First-principles data

In4P3Sb, (11-20) slab, parent-cubic {110} orientation, thickness of about 11 Å, with replacement of the outermost antimony by bismuth | r2SCAN | ionization potential (IP): 4.91 eV
BPSe4 (I-4), (100) surface, 5.6 Å film | TM | ionization potential (IP): 5.66 eV
AlGa2NP2 (I-4m2), (100) slab, 3.6 Å thick | HISS | ionization potential (IP): 6.05 eV
Sr2SnO4 (Cmce), (110) surface, 13.0 Å film | TASK | ionization potential (IP): 5.27 eV
scheelite-type LuO4V, (101) slab, 13.5 Å thick | HSE06 | ionization potential (IP): 7.08 eV
CdCu2Se3SiTe (Cm), (010) slab, 8.2 Å thick | rev-vdW-DF2 | ionization potential (IP): 5.54 eV
PbSnTe2 (Amm2), sheet, 2 layers | PBEsol (remark: doubtful) | ionization potential (IP): 3.95 eV
SnPtO4, neutral Sn vacancy in a sheet, 36-atom cell | PBEsol (remark: doubtful) | ionization potential (IP): 7.30 eV
K2CdCl4 (C2/m), (100) surface, 11.5 Å film | HSE06 | ionization potential (IP): 7.09 eV
Ag2BGaO4 (I-4), (100) slab, 7.3 Å thick | PBEsol | ionization potential (IP): 5.60 eV
Pb5Se3Te2 (Immm), (010) surface, 12.5 Å film | r2SCAN | ionization potential (IP): 4.56 eV
AuPSr (P-6m2), (11-20) slab, 4.3 Å thick | r2SCAN | ionization potential (IP): 3.41 eV
RbLiRhF6 (P312), (11-20) surface, 7.9 Å film | HSE06 | ionization potential (IP): 7.73 eV
GaTe (R-3m), freestanding sheet, 1-layer-thick film | LDA | ionization potential (IP): 5.47 eV; vs expt.: GaTe (C2/m): ionisation energy = 4.95 eV
Hf3Ti2S4Se6, sheet | rev-vdW-DF2 | ionization potential (IP): 5.75 eV
K2NaO4Sb (I-4), (100) slab, 12.2 Å thick | PBEsol | ionization potential (IP): 6.05 eV